First-principles data

HSE06 gives Au3Ni4 [I4/mmm] (spins ferromagnetic) a total magnetic moment per atom of 0.44 μ_B/atom.

PBEsol gives SnSi4O9 [C2] a theoretical band gap of 3.39 eV.

HLE17 predicts that AlPbMn2 [P4/mmm] (remark: doubtful: the cells may differ in a second way, such as a distortion that only some of them made, so their differences needn't come from the stated change) has a largest local spin magnetic moment μ_spin of 3.713 μB.

r2SCAN0 gives AsInPbCl6 [P312] a theoretical minimum direct band gap of 3.715 eV.

PBEsol predicts that AlIn3Ga4N6Sb2 [Pm] has a N(E) within ~0.4 eV of E_F of 0.181 states/eV per atom.

r2SCAN+rVV10 predicts that As2Ga2S3Te3 [R3m] has a cell volume per atom of 23.3 Å^3/atom.

HSE06 gives corundum-type divanadium trioxide [R-3c] (-1% biaxial strain in the (11-20) plane) a largest local spin magnetic moment μ_spin of 1.897 μB. In the lab, unstrained V2O3 (R-3c) shows an ordered moment of 1.2 μB (for V).

PET-OMat-S (machine-learned potential) predicts that Ni6Co3Fe5 [Cm] has a cell volume per atom of 11.1 Å^3/atom.

PBEsol gives GaNiRuLi [F-43m] a formation energy of -0.12 eV atom⁻¹.

r2SCAN+D3(BJ)-ATM gives C20H14N2 [P-1] (at 3 GPa) a directionally averaged hole effective mass (harmonic mean) of 2.490 m_e.

HSE06 gives NiMn7N2 [P4/mmm] (remark: doubtful) a theoretical band gap of 0.00 eV.

LDA (VWN) gives Be4CsAs3 [P4/mmm] an electron band mass of 0.36 m_e.